Simulation summary

Task: estimate the r²SCAN+rVV10//rev-vdW-DF2 result for the dissociation step *CHCHCHCHC → *CHCHC + *C2H2 on the (321) facet of Mo (remark: the same calculation in rev-vdW-DF2 missed its lab check).
Answer: activation barrier relative to the adsorbed reactant 0.81 eV

Task: estimate the scalar-relativistic r²SCAN result for a pair of neutral Se and Sn atoms in vacuum (lowest electronic state found, classical scattering by the repulsive part of the potential, Sn striking Se at rest, by laboratory energy) (remark: not checked against measurements).
Answer: nuclear contribution to the stopping cross section at 250 eV 572 eV Å², nuclear contribution to the stopping cross section at 751 eV 1100 eV Å², nuclear contribution to the stopping cross section at 2503 eV 2060 eV Å² and nuclear contribution to the stopping cross section at 7510 eV 3220 eV Å²

Task: estimate the r²SCAN-D4//ωB97X-D3(BJ) result for the electron-induced gas-phase heterolysis of Hf(SiH3)4 to Hf(SiH3)3⁺ and SiH3⁻ with rearrangement of the cation (remark: not checked against measurements).
Answer: thermodynamic threshold (T = 0 K) 7.81 eV

Q: What does RPBE ΔSCF on r²SCAN+rVV10 geometries give for a surface Ir atom (bonded to 9 Ir, and to Co of the adsorbate; level with the adsorbate-free surface's top heavy atom; one of 3 alike) beside reacted CoCp(CO)2 (split into C5H5Co (on Ir) and 2 × CO (on Ir)) on adsorbate-free Ir(111) (coverage 0.98 per nm²) (remark: its lab check passed, but had no case like this; other products may be lower)?
A: The Ir 4f7/2 binding energy (referenced to the Fermi level, calibrated to one measured line) is 60.46 eV and the Ir 4f7/2 CLS relative to the substrate component is -0.34 eV.

Task: estimate the HSE06 result for a P_{Ti} center in tetragonal BaO3Ti (P4mm) (remark: the perfect host is probably unstable at 0 K).
Answer: shortest P–O bond length, q = +1 1.54 Å and P dopant offset from the lattice site at q = +1 0.53 Å

Task: estimate the r²SCAN+rVV10 result for the reaction BH3(g) + H* → BH2* + H2(g) (exchange with a surface group; the two bonds swap partners) at a surface Si atom on H-terminated Si(001)-(2×1) under −3.0% biaxial strain (2.22 nm² cell) (remark: other bonds change too).
Answer: new B-Si bond length in the product 1.92 Å

Task: estimate the r²SCAN result for a Zn atom (bonded to 5 O; 3.74 Å from the defect) at an O vacancy (charge 0; the missing O was bonded to 1 In, 2 Ga and 1 Zn; nearest metals Ga at 1.5 Å, Zn at 1.7 Å, Ga at 2.4 Å, In at 2.5 Å and In at 3.5 Å) in amorphous InGaZnO4 quenched at 270 K/ps (remark: such values missed their lab check; a learned potential made the glass).
Answer: C_Q(⁶⁷Zn) 23.4 MHz and quadrupole asymmetry parameter η 0.88

Q: What does LAK ΔSCF on r²SCAN geometries give for an O atom (neighbours Zn at 1.91 Å (which has 4 O), In at 2.16 Å (5 O), In at 2.24 Å (6 O), In at 2.33 Å (6 O)) in a-InGaZnO (In:Ga:Zn = 3:2:1) (defect-free, quenched sample 2) (remark: not checked against measurements; a learned potential made the glass)?
A: The O 1s XPS binding energy shift vs. the mean over O atoms in the defect-free film is -0.03 eV.

Task: estimate the DD-r²SCAN result for a W_{Si} center in 4H-CSi (on the quasi-cubic site of Si, net spin 1 μB at charge +1 and 2 μB at charge 0) (remark: such barriers missed their lab check, and real ones can be far lower).
Answer: classical barrier to electron trapping by the defect in charge state +1, from configuration-coordinate curves 1.94 eV, nonradiative electron capture barrier in the Marcus approximation, charge state +1 before capture 1.51 eV and ΔE_b for h⁺ capture (Marcus), initial charge state 0 1.51 eV

Q: What does r²SCAN with HSE06 band edges give for a Ni_{Be} center in wurtzite BeO (P6_3mc) (remark: less sure for a partly filled d or f shell; the host's gap may be too narrow; this method missed its lab check)?
A: The (1+/0) charge transition level above the VBM is 2.45 eV, the (1+/0) charge transition level below the CBM is 7.11 eV, the (0/1-) charge transition level above the VBM is 5.73 eV, the (0/1-) charge transition level below the CBM is 3.84 eV, the (1-/2-) charge transition level above the VBM is 7.82 eV and the (1-/2-) charge transition level below the CBM is 1.75 eV.

Q: What does r²SCAN ΔSCF on r²SCAN+rVV10 geometries give for a Si atom (in a molecule with no bond to the surface; bonded to O and 3 C) of intact adsorbed SiMe3(OEt) on low-cristobalite SiO2 (101) facet terminated by single silanols at 4.9/nm² (coverage 0.61 per nm²) (remark: not checked against measurements)?
A: The core-level Si 2p3/2 binding-energy shift (relative to Si bonded to O and 3 C in gaseous SiMe3(OEt)) is 0.17 eV, the initial-state part of the Si 2p3/2 shift (relative to Si bonded to O and 3 C in gaseous SiMe3(OEt)) is 0.77 eV and the final-state (screening) part of the Si 2p3/2 shift (relative to Si bonded to O and 3 C in gaseous SiMe3(OEt)) is -0.60 eV.

Task: estimate the optB88-vdW//rev-vdW-DF2 result for atomic O on Cp-precovered Ru(0001) (1.3 Cp/nm²) (1.59 nm² cell) (remark: the same calculation in rev-vdW-DF2 missed its lab check on clean surfaces; the clean surface's cell may differ in width).
Answer: change in adsorption energy relative to the clean surface (positive = weaker binding) 0.01 eV